With DFT (PBEsol), we obtain for the (11-20) facet of hexagonal CrNi3 (space group P-6m2) (6.2 Å film) (remark: doubtful) a magnetic moment of 0.30 μB per atom.
Calculations on rhombohedral GaAlO3 (space group R3c) with DFT (PBE) yield a lattice constant a of 4.937 Å, a lattice constant c of 13.34 Å, a density of 5.120 g/cm³, a mean distance to the nearest neighbour of 1.901 Å and a shortest distance between two atoms of 1.892 Å.
With LAK, we obtain for Nb2Mo2SeS5 (space group Pm) a density of states within about 0.4 eV of the Fermi level of 0.338 states/eV per atom.
With DFT (PBEsol), we obtain for the (110) facet of cubic VPtSi (space group F-43m) (4.1 Å film) a mean distance to the nearest neighbour of 2.391 Å, a distance between the film's outermost nuclei of 2.030 Å and a shortest distance between two atoms of 2.373 Å.
Calculations on Ge substituting for Pb in Li6PtPb2 (space group P-62m) (1 in 6) with DFT (PBEsol) (remark: doubtful: the cells may differ in a second way, such as a distortion that only some of them made, so their differences needn't come from the stated change) yield a mean distance from the doped site to its 11 nearest neighbours of 2.834 Å.
With DFT (PBEsol), we obtain for the (110) surface of β-Y2Si2O7 (space group C2/m) (16.3 Å film) an electron affinity of 2.15 eV.
With DFT (PBEsol), we obtain for the (001) facet of orthorhombic TiCoSi (space group Pnma) (10.2 Å film) a work function of 3.81 eV.
Calculations on tetragonal HfZrSiGeO8 (space group I-4m2) with RPBE yield a hole mass (harmonic mean over directions) of 3.008 m_e and an energy of mixing from HfZrSi2O8 and HfZrGe2O8 in the I-4m2 structure of 8.276 meV/atom.